DFT results

Crystal, Method, Remark, Result
"amorphous TiO₂–BaO–Nb₂O₅ (45 mol% TiO₂, 36.7 mol% BaO, 18.3 mol% Nb₂O₅)", r2SCAN+rVV10, a learned potential made the glass; this method failed its lab check; its conductivities tend to be low, Allen–Feldman thermal conductivity κ_AF at 300 K 0.602 W/(m K); thermal diffusivity α at 300 K 0.290 mm²/s
"amorphous In₂O₃–Ga₂O₃–SiO₂–ZnO (67.3 mol% In₂O₃, 9.7 mol% Ga₂O₃, 12.4 mol% SiO₂, 10.6 mol% ZnO)", r2SCAN+rVV10, a learned potential made the glass, mass per unit volume 6.342 g/cm3; modulus of elasticity 104.505 GPa; mean cation coordination number 5.326; avg. bond length 2.096 angstrom; per-atom formation energy -1.891 eV per atom
amorphous Si₀.₆₂Al₀.₃₈O₀.₇₂N₀.₇₂, r2SCAN+rVV10, a learned potential made the glass; this method failed its lab check; its conductivities tend to be low, "thermal conductivity (Allen-Feldman, 600 K) 1.61 W/(m K)"
amorphous As₂₃S₇₇ (at.%), r2SCAN+rVV10, a learned potential made the glass; its conductivities tend to be high, Cahill-Pohl minimum thermal conductivity at 300 K 0.32 W/(m K); Cahill–Pohl κ_min in the high-temperature limit 0.32 W/(m K); longitudinal elastic wave speed 2.52 km s⁻¹; shear sound velocity 1.34 km s⁻¹
amorphous As₁₆Sb₁₀Te₄₈.₈Se₂₅.₂ (at.%), HSE06, a learned potential made the glass, calculated band gap E_g excluding band-tail states 1.315 eV
amorphous Fe₆₈Ni₁₂B₁₂C₈ (at.%), r2SCAN, a learned potential made the glass, harmonic c_V at 100 K 0.237 J/(g K); harmonic c_V at 150 K 0.336 J/(g K); harmonic c_V at 200 K 0.395 J/(g K); harmonic c_V at 250 K 0.432 J/(g K); harmonic c_V at 300 K 0.457 J/(g K); harmonic c_V at 400 K 0.484 J/(g K)
amorphous Al56Lu33Ti11 oxide, r2SCAN+rVV10, a learned potential made the glass; this method failed its lab check; its conductivities tend to be low, Allen–Feldman thermal conductivity κ_AF at 300 K 0.880 W/(m K); thermal diffusivity α at 300 K 0.361 mm²/s
amorphous Si₀.₆₅Ba₀.₃₅O₀.₅₈N₀.₇₁, r2SCAN+rVV10, a learned potential made the glass, harmonic c_V at 100 K 0.185 J/(g K); harmonic c_V at 150 K 0.267 J/(g K); harmonic c_V at 200 K 0.335 J/(g K); harmonic c_V at 250 K 0.391 J/(g K); harmonic c_V at 300 K 0.438 J/(g K); harmonic c_V at 400 K 0.506 J/(g K)